compound; symmetry; theory; remark; bulk modulus [GPa]
SrSnN; P4/nmm, No. 129; HSE12s; -; 70
Ti2NiAg; P4mm, No. 99; DFT-PBEsol; -; 144
MgTiRhTl; F-43m, No. 216; DFT (LDA); -; 140
MgIn2SeSTe2; P1; DFT-PBEsol; -; 27
Al3InP2AsSb; P1; GFN1-xTB (tight binding); -; 22
CuNiSn4; P4/mmm, No. 123; DFT-PBEsol; -; 84
ordered InSi0.5Ge0.5O3; P31m, No. 157; DFT (LDA); -; 121
Sc2AgGa3; Pmm2; DFT-PBEsol; -; 94
MoRu4Al3; P4/mmm; DFT-PBEsol; -; 245
SrAg2Se2; P-3m1, No. 164; SevenNet-0 (machine-learned potential); -; 46
MgPtH4; Immm; SevenNet-0 (machine-learned potential); doubtful: it relaxed to a cell whose proportions differ from the given one's by over 8%; 35
Ag2Ru5; I4/mmm; DFT-PBEsol; -; 232
ordered Hg0.5Cd0.5Se0.75Te0.25; P-4m2, No. 115; DFT-PBEsol; -; 49
Pt5SnSb; P4/mmm, No. 123; DFT-PBEsol; -; 201
Ti6CdCu2; Fmmm, No. 69; DFT-PBEsol; -; 124
ZrNiCuAl; P-6m2; SevenNet-l3i5 (machine-learned potential); -; 130